Calculated properties

Within RPBE//rev-vdW-DF2, the surface reaction HN(CH3)2* → CH3NHCH2* + H* on the Ni-terminated δ-Ni2Si(100) surface (axes b < a < c) is found to have a transition-state energy relative to the adsorbed reactant of 1.15 eV and an energy of the activated complex relative to the reactant in the gas phase of 0.39 eV.

A freestanding (101) thin film (t = 0.59 nm) of tetragonal WSi2 in No. 139 (6 atomic layers, both faces Si-terminated and cut 0.99 Å above the next W layer) was studied in DFT (r2SCAN), where its density of states at the Fermi level equals 0.701 states/(eV atom).

Within hybrid DFT (HSE06), Tc on Hf's site in monoclinic HfO2 in P21/c (net spin 0 μB at charge +3 and 1 μB at charge +2) (remark: the host itself traps this carrier about as well) is found to have a (+3/+2) CTL above the VBM of 0.42 eV and a (+3/+2) CTL below the CBM of 5.30 eV.

An O atom (bonded to 2 In and 2 Zn at 1.96 to 2.20 Å) in a-In-Zn-O (cation ratio In:Zn = 1:2) (defect-free, quenched sample 2) was studied in DFT (r2SCAN) (remark: such values missed their lab check; a learned potential made the glass), where its ¹⁷O C_Q equals 1.77 MHz and its ηQ equals 0.70.

the product complex of the gas-phase reaction Si(CH3)3(N(CH3)2) + Si(O)(OSiH3)3 → Si(CH2)(CH3)2(N(CH3)2) + Si(OH)(OSiH3)3 (doublet; second reactant: a molecular model of a non-bridging oxygen, which is an Si-O radical; surface modeled: silica) was studied in ωB97X-D3(BJ), where its distance between the C and H atoms whose bond is broken in the reaction equals 3.27 Å, its Mayer bond order of the C–H bond broken in the reaction equals 0.00, its oxygen–hydrogen distance for the bond that the reaction forms equals 1.00 Å and its O-H Mayer bond order (bond formed by the reaction) equals 0.86.

Within scalar-relativistic ωB97M-V, the isolated neutral Al–Mo diatomic system (lowest electronic state found, head-on collision, by centre-of-mass energy) (remark: not checked against measurements) is found to have a r_min at 1000 eV of 0.511 Å and a r_min at 3000 eV of 0.3393 Å.

the gas-phase reaction BEt3 + HF → BEt2F + C2H6 was studied in PBE0-D3(BJ), where its magnitude of the imaginary vibrational frequency at the first-order saddle point equals 1070 cm-1, its breaking F-H bond length in the transition state equals 1.149 Å, its breaking B-C bond length in the transition state equals 1.750 Å, its interatomic distance between carbon and hydrogen in the transition state, for the bond that forms equals 1.393 Å and its interatomic distance between boron and fluorine in the transition state, for the bond that forms equals 1.721 Å.

Within PBEsol on r2SCAN+rVV10 geometries, N substituting for O at the 180° domain wall on (100) in ferroelectric orthorhombic (Pca2_1) HfO2 (with the tetragonal pattern kept and the polar layers in register, charge -1, defect at (0.25, 0.75, 0.25) of the non-polar parent's cell, 3-fold O site, one defect per 51 Å² of wall, wall moving with oxygen staying in its cation tetrahedron) (remark: not checked against measurements; the fixed cell favours places midway through a step; depends on the cell's width; uncorrected for its images' field, which can attract the wall) is found to have an Ea for the wall step through the defect, easier direction of 0.237 eV, a ΔE‡ of the domain-wall step through the defect, harder direction of 0.368 eV, a largest overall uphill energy for the domain wall to get past the defect, easier of the two directions of 0.386 eV and an overall migration barrier of the domain wall past the defect in the harder direction of 0.396 eV.

An interstitial H atom (H_i) in zinc-blende GeSi in No. 216 (ordered model, charge +1, no free-carrier scattering, 1e20 defects/cm³) was studied in r2SCAN + T-matrix and Boltzmann transport (remark: this method missed its lab check on dopants that give free carriers; the real, disordered material conducts heat much less well; rough, as an atom is too loosely held to be harmonic), where its lattice thermal conductivity at room temperature with a boundary scattering length of 20 nm equals 9.11 W m-1 K-1, its lattice thermal conductivity at room temperature with a boundary scattering length of 100 nm equals 22.0 W m-1 K-1 and its lattice thermal conductivity at room temperature with a boundary scattering length of 1000 nm equals 47.7 W m-1 K-1.

Within r2SCAN+rVV10, the band of the rock of CH3 bonded to N (mixed with the antisymmetric deformation of CH3 bonded to N; the highest in wavenumber of 3 such; 3 modes per cell) at the reacting site after the step O-H* + Hf(NMe2)4 → O-Hf(NMe2)3* + HNMe2 on Ge(100)-(2×1), with one OH and one H on each dimer, and every OH on the same side of the row (1.3 nm² cell) (remark: not checked against measurements; this method's intensities are noisy on Si and Ge, and weak ones by twofold or more; the product may have lower forms) is found to have an out-of-plane IR intensity per cell of 19 km/mol.

Within r2SCAN+rVV10, tricarbonyl(trimethylenemethane)ruthenium adsorbed on a full inhibitor layer of butanethiol (bound by BuSH + OH* → C4H9S* + H2O; 3.1 per nm²), less one molecule per cell, on OH-terminated amorphous Ta2O5 (4.7 OH nm⁻²) (1.27 nm² cell) (remark: one patch of a glass that a learned potential made; the slab has a lower form) is found to have a shortest oxygen–hydrogen distance, from the molecule to the surface of 2.13 Å, an elevation of the precursor's Ru above the highest non-hydrogen atom of the undisturbed layer of -2.0 Å and a total Bader charge of the adsorbed molecule of -0.01 e.

V_O + N near the interface of a-HfO2 on a-InGa3Zn2O8 (1.0 Å into the amorphous HfO2 from interface 1) was studied in hybrid DFT (HSE06) (remark: one site in one model), where its net spin moment, q = +1 equals 0.00 μ_B, its shortest bond length of the N atom, to O, charge state +1 equals 1.524 Å and its atomic charge of N in the intrinsic atomic orbital basis, charge state +1 equals -0.69 e.

Within TASK, a Si dangling bond (three O back bonds) near the SiO2/Si(110) interface (model 2) (3.5 Å into the amorphous SiO2 from interface 1) (remark: one site in one model; shallow levels aren't counted) is found to have a ground-state charge state in the p-type limit (EF at the Si VBM) of 1 e and a most stable charge state for a Fermi level at the Si conduction-band edge of 0.00 e.

A free-standing 0.95 nm thick (111) film of Au in Fm-3m (4 atomic layers, 300 K, current along [10-1]) was studied in PBEsol on rescaled r2SCAN geometries (remark: not checked against measurements), where its ballistic Landauer conductance per width equals 11.8 G₀/nm, its ballistic Landauer conductance per cross-sectional area G/A equals 0.966 ×10¹⁵ S/m², its (G_bal/A)/(G_bal/A)_bulk equals 1.05 and its conductivity relative to bulk at the same constant relaxation time equals 1.02.

Within r2SCAN+rVV10, the reaction Si-CH3 + HBr → Si-Br + CH4 of one molecule with one Si-CH3 bond in non-crystalline SiCN hydrogenated to 39 at.% H (cell formula Si36N22C28H54) (at one 1.86 Å bond picked as typical, with the attacked Si bonded to 2 N and 2 C, and the leaving C to 3 H and 1 Si at angles of 110°, 110° and 113° to the bond, before the molecule comes) (remark: the glass is a bond-switching model) is found to have a net charge on the attacked Si by Bader partitioning of 2.97 e and a Bader effective charge of the departing C atom of -0.70 e.

Within r2SCAN-D4//PBE0-D3(BJ), the gas-phase reaction MoO2F2 → MoOF2 + O (remark: not checked against measurements) is found to have a ΔrH(298 K) of 652.1 kJ/mol.

hexagonal BaCuSb in No. 194 (r2SCAN structure) was studied in LAK + Boltzmann transport with a constant relaxation time (remark: the same calculation in r2SCAN missed its lab check on Hall coefficients for a constant mean free path; without dispersion, so weakly bound layers or chains may lie too far apart; its Fermi surface is small, so slight doping could change this greatly; it has a gap, or nearly one, in some functional, so may be no metal; the mean Hall coefficient's sign depends on the scattering that is assumed; so anisotropic that a polycrystal's value can lie far from the mean), where its 295 K ordinary Hall coeff. (low field, B along a, − for electrons, + for holes) equals 390 ×10⁻¹⁰ m³/C, its low-field ordinary Hall coeff. (295 K, B ∥ c, n-type negative) equals 1120 ×10⁻¹⁰ m³/C and its direction-averaged ordinary low-field Hall coefficient RH at 295 K (negative for electrons) equals 634 ×10⁻¹⁰ m³/C.

the gas-phase dissociative ionization e⁻ + GaH3(SMe2) → GaH3 + Me2S⁺ + 2 e⁻ was studied in ωB97M-V//ωB97X-D3(BJ) (remark: not checked against measurements), where its thermochemical threshold at 0 K equals 9.28 eV.

the gas-phase dissociative electron attachment e⁻ + VO2F → VO2 + F⁻ was studied in ωB97M-V//ωB97X-D3(BJ) (remark: not checked against measurements; unsure, as CCSD(T) disagrees), where its thermochemical threshold at 0 K equals 2.19 eV.

a bilayer of GaSe-type Ga2SSe (Se-Ga-Ga-S from the bottom) on H-MoTe2 in AbA BaaB stacking (sites lettered from the bottom, anions in capitals, strained to a common lattice) was studied in DFT-LDA (remark: not checked against measurements), where its distance from the top atomic plane of the lower layer to the bottom atomic plane of the upper layer equals 3.223 Å, its electrostatic potential of the top vacuum region relative to the bottom one equals -174.3 mV, its interlayer shear mode of rigid layers equals 17.0 cm-1 and its LB mode frequency (rigid-layer approximation) equals 27.8 cm-1.

Within r2SCAN+rVV10, a short-circuited SrRuO3(001)/wurtzite Al0.67Sc0.33N(0001)/SrRuO3(001) capacitor with RuO2-terminated electrodes (8 cation planes thick, ordered alloy with zigzag chains of the rarer cation, cubic perovskite SrRuO3 strained to fit the film, single domain, at the interface that the polarization points toward) (remark: not checked against measurements; the electrode is strained by up to 6.2%; an electrode reconstructed; an interface reacted) is found to have an interface distance d from the film's terminal cations to the electrode's first atomic layer of 1.70 Å, a vertical buckling in the electrode's terminating layer at the interface of 2.86 Å, an areal charge density σ of the nearer electrode half from Bader analysis of -6.62 e/nm², an average Bader charge per N atom in the film's outermost N layer of -2.02 e and a height of the film's outermost N atom relative to its last cation plane of 1.92 Å.

The C-C pair (C_i–C_i) in cubic C in No. 227 (charge +1, C2h symmetry, atom: the other of the defect's two C, with 3 C as neighbours) was studied in DFT (r2SCAN) (remark: the defect has a further local mode, which wasn't calculated), where its highest single-atom vibrational wavenumber with all other atoms frozen equals 1616 cm-1, its single-atom vibrational frequency along the axis of intermediate stiffness with all other atoms frozen equals 1356 cm-1 and its ν̃_E (softest axis, all other atoms fixed) equals 652 cm-1.

An In atom (bonded to 5 O at 2.00 to 2.25 Å) in amorphous indium gallium zinc oxide with an atomic ratio of In:Ga:Zn = 4:1:1 (defect-free, quenched sample 3) was studied in HSE06 on r2SCAN geometries (remark: such values missed their lab check, which had only other elements; a learned potential made the glass; the sign means little, as η is near 1), where its ¹¹⁵In C_Q equals -168 MHz.

B interstitial migration in hexagonal Ti in No. 194 (in the slowest direction, along [001]) was studied in r2SCAN+rVV10 + harmonic transition-state theory on rescaled r2SCAN geometries and vibrations (remark: the same calculation in r2SCAN missed its lab check on diffusivities), where its base-10 logarithm of the diffusivity D (m²/s) at 100 °C equals -24.7, its base-10 logarithm of the diffusivity D (m²/s) at 400 °C equals -16.2, its base-10 logarithm of the diffusivity D (m²/s) at 800 °C equals -12.2, its Arrhenius activation energy Ea of diffusion at 400 °C equals 1.42 eV and its common logarithm of the diffusion frequency factor D₀ in m²/s at 400 °C equals -5.5.